At the r²SCAN level, Y5Bi3O12 (Im-3m) shows a G of 50 GPa and a Young's modulus of elasticity of 130 GPa.
According to r²SCAN, SmNiP (P63/mmc) has a G of 62 GPa and a Young's modulus of elasticity of 159 GPa.
At the r²SCAN level, Ag2Se (I4132) shows a G of 13 GPa and a Young's modulus of elasticity of 36 GPa.
At the r²SCAN+rVV10 level, Ba2In4AsP3 (P3m1) shows a G of 34 GPa and a Young's modulus of elasticity of 83 GPa.
At the r²SCAN level, CuAuAl4 (P4/mmm) shows a G of 53 GPa and a Young's modulus of elasticity of 136 GPa.
According to LDA, YNiGa2 (Cmcm) has a G of 57 GPa and a Young's modulus of elasticity of 145 GPa.
At the r²SCAN+U level, Ta2V4O9 (C2/c) shows a G of 78 GPa and a Young's modulus of elasticity of 203 GPa.
According to r²SCAN, GdIr3O6 (C2/m) has a G of 77 GPa and a Young's modulus of elasticity of 197 GPa.
At the r²SCAN level, CaLaRu (P4/mmm) shows a G of 17 GPa and a Young's modulus of elasticity of 47 GPa.
According to r²SCAN+rVV10, PaNb3O10 (P6mm) has a G of 74 GPa and a Young's modulus of elasticity of 193 GPa.
At the PBEsol level, BaNb3O6 (P-62m) shows a G of 67 GPa and a Young's modulus of elasticity of 170 GPa.
According to r²SCAN, BaGa2Al2 (I4/mmm) has a G of 42 GPa and a Young's modulus of elasticity of 100 GPa.
According to r²SCAN+U, SrWO4 (P21/c) has a G of 44 GPa and a Young's modulus of elasticity of 114 GPa.
According to r²SCAN, LiPdGa2 (Fm-3m) has a G of 33 GPa and a Young's modulus of elasticity of 90 GPa.
According to r²SCAN, Mn2GaGe2N5 (C222) has a G of 85 GPa and a Young's modulus of elasticity of 220 GPa.
According to PBEsol, Ca5Si2N6 (C2/m) has a G of 49 GPa and a Young's modulus of elasticity of 127 GPa.
At the r²SCAN level, Hf4Sb3Te5 (Pmm2) shows a G of 51 GPa and a Young's modulus of elasticity of 125 GPa.
According to r²SCAN+rVV10, LiMg4Pd4GeSb3 (Pmm2) has a G of 34 GPa and a Young's modulus of elasticity of 88 GPa.
According to r²SCAN+U, Rb2FeTiO4 (I-4) has a G of 24 GPa and a Young's modulus of elasticity of 64 GPa.
According to r²SCAN+rVV10, CsTi3Te3 (P63/m) has a G of 14 GPa and a Young's modulus of elasticity of 34 GPa.
According to r²SCAN, Sr2Al (C2/m) has a G of 12 GPa and a Young's modulus of elasticity of 29 GPa.
At the r²SCAN level, CoNiSi (C2/m) shows a G of 71 GPa and a Young's modulus of elasticity of 191 GPa.
At the r²SCAN level, Mg3AlHf12C4N12 (Im-3m) shows a G of 198 GPa and a Young's modulus of elasticity of 471 GPa.
At the r²SCAN+rVV10 level, CuCrP2S6 (P21/c) shows a G of 23 GPa and a Young's modulus of elasticity of 57 GPa.
According to r²SCAN+U, Cu3TiO4 (P2/m) has a G of 41 GPa and a Young's modulus of elasticity of 113 GPa.
At the r²SCAN+rVV10 level, Ba3Al3Ge2Si (P-62m) shows a G of 41 GPa and a Young's modulus of elasticity of 96 GPa.
At the r²SCAN+rVV10 level, CaGeSBr (P-3m1) shows a G of 16 GPa and a Young's modulus of elasticity of 40 GPa.
According to PBEsol, TiNbAl2 (P4/mmm) has a G of 57 GPa and a Young's modulus of elasticity of 151 GPa.
According to r²SCAN+rVV10, Se8S (C2) has a G of 11 GPa and a Young's modulus of elasticity of 27 GPa.
At the r²SCAN level, Ca3LaTi4N8 (Cmm2) shows a G of 73 GPa and a Young's modulus of elasticity of 187 GPa.
At the r²SCAN+rVV10 level, Zn3Si4H4Br6 (P-3m1) shows a G of 14 GPa and a Young's modulus of elasticity of 36 GPa.
At the r²SCAN level, In4Se5 (P-3m1) shows a G of 13 GPa and a Young's modulus of elasticity of 34 GPa.